| Compound | Space group | Case | Method | Remark | Dissociative chemisorption energy of N2 with fragments on neighbouring sites at the r²SCAN level [eV] |
|---|---|---|---|---|---|
| Ba2RhAg | P63/mmc | (0001) surface | r2SCAN | on (0001), next to Ba and Rh | 1.38 |
| Ra3Ga5 | P6_3/mmc | (0001)-oriented surface | r2SCAN | on (0001), next to Ga and Ra | -0.90 |
| Pr3InO | Pm-3m | (100)-oriented surface | r2SCAN | on the Pr2O side of (100), next to Pr | -3.25 |
| Nb4CoSi | P4/mcc | (211) surface | r2SCAN | on (211), next to Co and Nb | -4.05 |
| CaNi4Ga2 | P4_2/mnm | (310)-oriented surface | r2SCAN | on (310), next to Ca, Ga and Ni | -1.33 |
| MnCoAl2 | P4/mmm | (110)-oriented surface | r2SCAN | on (110), next to Al, Co and Mn | -2.24 |
| Nb5Ni4P4 | I4/m | (231)-oriented surface | r2SCAN | on (231), next to Nb and P | -0.83 |
| Sc2RuZn3 | R-3m | (10-11)-oriented surface | r2SCAN | on the second side of (10−11), nearest to Sc | -3.17 |
| Ca2RuZn3 | R-3m | (10-11)-oriented surface | r2SCAN | on (10−11), nearest to Zn | -0.49 |